formula & system & functional & remark & O 1s binding energy shift without final-state effects, relative to the O average in the defect-free film [eV] & initial-state ΔBE(O 1s) vs. the same atom without the defect [eV] \\
\hline
non-crystalline In–Ga–Zn oxide with [In]:[Ga]:[Zn] = 2:1:3 & O atom (neighbours In at 2.07 Å (which has 5 O), In at 2.12 Å (4 O), In at 2.16 Å (5 O); 2.63 Å from the defect) at interstitial H (charge -1; as H on metal; nearest metals Ga at 1.6 Å, In at 2.1 Å, In at 2.9 Å, Zn at 3.4 Å and Ga at 3.7 Å) & DFT-r2SCAN & not checked against measurements; a learned potential made the glass; usually not the lowest form at this charge; includes a lasting rearrangement of the glass; without the cell's charged background, about 0.2 eV higher per unit of positive charge; with the core hole its sign may differ & -0.63 & -0.72 \\
non-crystalline In–Ga–Zn oxide with [In]:[Ga]:[Zn] = 3:1:1 & O atom (bonded to 2 In and 1 Ga; 3.24 Å from the defect) at an O vacancy (charge 0; the missing O was bonded to 4 In; nearest metals In at 1.8 Å, In at 2.1 Å, In at 2.4 Å, In at 2.6 Å and In at 3.8 Å) & DFT-r2SCAN & not checked against measurements; a learned potential made the glass; with the core hole its sign may differ & -0.14 & -0.18 \\
amorphous In-Zn oxide (In:Zn = 1:1) & O atom (bonded to 3 In and 1 Zn; 2.71 Å from the defect) at an O vacancy holding two H (charge 0; as two H on metals; the missing O was bonded to 3 In; nearest metals In at 1.9 Å, In at 2.3 Å, In at 2.4 Å, Zn at 3.2 Å and Zn at 3.3 Å) & DFT-r2SCAN & not checked against measurements; a learned potential made the glass; includes a lasting rearrangement of the glass; with the core hole its sign may differ & -0.11 & -0.26 \\
amorphous form of Ga$_{2}$O$_{3}$ & O atom (bonded to 3 Ga; 3.71 Å from the defect) at an O vacancy holding two H (charge +2; as one H on metal and a hydroxyl; the missing O was bonded to 3 Ga; nearest metals Ga at 1.9 Å, Ga at 2.3 Å, Ga at 2.5 Å, Ga at 2.7 Å and Ga at 2.9 Å) & DFT-r2SCAN & not checked against measurements; a learned potential made the glass; without the cell's charged background, about 0.2 eV higher per unit of positive charge; with the core hole its sign may differ & 0.00 & 0.37 \\